First-principles data

Calculations on Si(nPr)Cl3 adsorbed on α-cristobalite SiO2(101) with 4.9 single silanols per nm² (coverage 0.61 × 10¹⁴ cm⁻², molecular state) with r2SCAN+rVV10 yield an E_def,surf of 0.08 eV, an adsorbate deformation energy of 0.01 eV, an E_int between the deformed adsorbate and surface of -0.71 eV and a nonlocal dispersion contribution to the adsorption energy of -0.36 eV.
With r2SCAN+rVV10, we obtain for adsorbed SF6 on a bare α-Al2O3 (0001) surface (coverage 0.73 × 10¹⁴ cm⁻², molecular state) an E_def,surf of 0.09 eV, an adsorbate deformation energy of 0.13 eV, an E_int between the deformed adsorbate and surface of -0.69 eV and a nonlocal dispersion contribution to the adsorption energy of -0.23 eV.
With r2SCAN+rVV10, we obtain for Mo(CO)6 adsorbed on Si(100)-(2×1), with one Cl on each dimer atom (coverage 0.85 per nm², intact) an E_def,surf of 0.00 eV, an adsorbate deformation energy of 0.00 eV, an E_int between the deformed adsorbate and surface of -0.33 eV and a nonlocal dispersion contribution to the adsorption energy of -0.26 eV.